We ran DFT-r2SCAN on the V$_\text{Sn}$[0] defect (10-fold site) in Ni$_{3}$Sn$_{4}$ [#166] (28-atom cell) and found that its average displacement of first-nearest-neighbor atoms away from the defect site is -0.058 Å and its largest displacement magnitude among host-lattice atoms is 0.231 Å.
When the Fe$_\text{Ti}$[0] defect (site 3 of 3) in Fe$_{4}$Ti$_{3}$Zr [#123] (32-atom cell) is calculated with DFT-PBEsol, the average displacement of first-nearest-neighbor atoms away from the defect site is 0.001 Å and the largest displacement magnitude among host-lattice atoms is 0.063 Å.
We ran DFT-r2SCAN on the Sc$_\text{In}$[0] defect (site 1 of 2) in AlIn$_{2}$N$_{4}$Sc [#10] (32-atom cell) and found that its average displacement of first-nearest-neighbor atoms away from the defect site is -0.041 Å and its largest displacement magnitude among host-lattice atoms is 0.072 Å.
When the V$_\text{Sn}$[0] defect (6-fold site) in Cl$_{2}$Sn [#12] (27-atom cell) is calculated with rVV10, the average displacement of first-nearest-neighbor atoms away from the defect site is -0.086 Å and the largest displacement magnitude among host-lattice atoms is 0.474 Å.
We ran DFT-PBEsol on a neutral S vacancy (next to 3 Cr and 1 Cu) in Cu2Cr3AsS8 [R-3m] (28-atom cell) and found that its average displacement of first-nearest-neighbor atoms away from the defect site is 0.250 Å and its largest displacement magnitude among host-lattice atoms is 0.448 Å.
We ran DFT-HSE06 on the V$_\text{O}$[0] defect (site 3 of 4) in monazite-type CaO$_{4}$S (24-atom cell) and found that its average displacement of first-nearest-neighbor atoms away from the defect site is -0.260 Å and its largest displacement magnitude among host-lattice atoms is 0.337 Å.
We ran DFT-r2SCAN on neutral vanadium on the Hf site (next to 12 Fe, 1 Hf and 3 V) in Fe$_{8}$Hf$_{3}$V [#160] (36-atom cell) (remark: doubtful) and found that its average displacement of first-nearest-neighbor atoms away from the defect site is -0.042 Å and its largest displacement magnitude among host-lattice atoms is 0.152 Å.
We ran r2SCAN+rVV10 on a neutral S vacancy (site 1 of 7) in Nb3MoS7Se [R3m] (36-atom cell) and found that its average displacement of first-nearest-neighbor atoms away from the defect site is 0.080 Å and its largest displacement magnitude among host-lattice atoms is 0.200 Å.
When the V$_\text{Ir}$[0] defect (site 2 of 3) in B$_{4}$Ir$_{5}$Sc$_{2}$ [#69] (33-atom cell) is calculated with DFT-r2SCAN, the average displacement of first-nearest-neighbor atoms away from the defect site is -0.175 Å and the largest displacement magnitude among host-lattice atoms is 0.192 Å.
When the V$_\text{Be}$[0] defect in BeCdSSe [#156] (36-atom cell) is calculated with DFT-r2SCAN, the average displacement of first-nearest-neighbor atoms away from the defect site is 0.187 Å and the largest displacement magnitude among host-lattice atoms is 0.325 Å.
We ran DFT-r2SCAN on the Ti$_\text{Cu}$[0] defect in CuRu$_{2}$Ti$_{3}$ [#123] (24-atom cell) and found that its average displacement of first-nearest-neighbor atoms away from the defect site is 0.023 Å and its largest displacement magnitude among host-lattice atoms is 0.027 Å.
When the Zr$_\text{Ge}$[0] defect in Ge$_{3}$NZr$_{5}$ [#193] (36-atom cell) is calculated with DFT-r2SCAN, the average displacement of first-nearest-neighbor atoms away from the defect site is 0.008 Å and the largest displacement magnitude among host-lattice atoms is 0.162 Å.
When a neutral Al vacancy (next to 4 Al, 2 Ir and 6 Pt) in IrPt2Al3 [I4/mmm] (24-atom cell) is calculated with DFT-r2SCAN, the average displacement of first-nearest-neighbor atoms away from the defect site is -0.019 Å and the largest displacement magnitude among host-lattice atoms is 0.258 Å.
When the V$_\text{Fe}$[0] defect (10-fold site) in B$_{2}$Fe$_{5}$Hf [#71] (24-atom cell) is calculated with DFT-PBEsol, the average displacement of first-nearest-neighbor atoms away from the defect site is -0.028 Å and the largest displacement magnitude among host-lattice atoms is 0.034 Å.
We ran DFT-PBEsol on a neutral O vacancy (site 1 of 9) in La5LuO9 [P3m1] (45-atom cell) and found that its average displacement of first-nearest-neighbor atoms away from the defect site is 0.117 Å and its largest displacement magnitude among host-lattice atoms is 0.140 Å.
When the V$_\text{H}$[0] defect (1-fold site) in B$_{5}$H$_{3}$O$_{11}$Sr$_{2}$ [#5] (42-atom cell) is calculated with DFT-HSE06, the average displacement of first-nearest-neighbor atoms away from the defect site is 0.220 Å and the largest displacement magnitude among host-lattice atoms is 0.360 Å.
We ran rVV10 on the V$_\text{O}$[0] defect (site 1 of 3) in O$_{3}$Sn$_{2}$ [#12] (30-atom cell) and found that its average displacement of first-nearest-neighbor atoms away from the defect site is 0.083 Å and its largest displacement magnitude among host-lattice atoms is 0.400 Å.
When a neutral Ba vacancy (9-fold site) in Ba2MgP2 [Cmc21] (30-atom cell) is calculated with DFT-r2SCAN, the average displacement of first-nearest-neighbor atoms away from the defect site is -0.003 Å and the largest displacement magnitude among host-lattice atoms is 0.461 Å.
We ran DFT-r2SCAN on the V$_\text{Ge}$[0] defect in Ge$_{2}$RhSiSr [#107] (25-atom cell) and found that its average displacement of first-nearest-neighbor atoms away from the defect site is 0.102 Å and its largest displacement magnitude among host-lattice atoms is 0.155 Å.
When the S$_\text{Se}$[0] defect in Pt$_{2}$S$_{2}$SeTe [#10] (24-atom cell) is calculated with r2SCAN+rVV10, the average displacement of first-nearest-neighbor atoms away from the defect site is -0.030 Å and the largest displacement magnitude among host-lattice atoms is 0.080 Å.
We ran DFT-r2SCAN on the V$_\text{Ga}$[0] defect (4-fold site) in Ba$_{6}$Ga$_{5}$O [#167] (24-atom cell) and found that its average displacement of first-nearest-neighbor atoms away from the defect site is 0.003 Å and its largest displacement magnitude among host-lattice atoms is 0.124 Å.
We ran DFT-r2SCAN on the Mo$_\text{Hf}$[0] defect in HfMoN$_{2}$ [#187] (32-atom cell) and found that its average displacement of first-nearest-neighbor atoms away from the defect site is 0.046 Å and its largest displacement magnitude among host-lattice atoms is 0.257 Å.
When the V$_\text{Sr}$[0] defect in CoRuSi$_{2}$Sr$_{2}$ [#115] (24-atom cell) is calculated with DFT-r2SCAN, the average displacement of first-nearest-neighbor atoms away from the defect site is -0.002 Å and the largest displacement magnitude among host-lattice atoms is 0.042 Å.
We ran DFT-PBEsol on the Co$_\text{P}$[0] defect (next to 2 Co, 4 Cr and 2 P) in CoCrP$_{2}$ [#26] (32-atom cell) and found that its average displacement of first-nearest-neighbor atoms away from the defect site is 0.002 Å and its largest displacement magnitude among host-lattice atoms is 0.086 Å.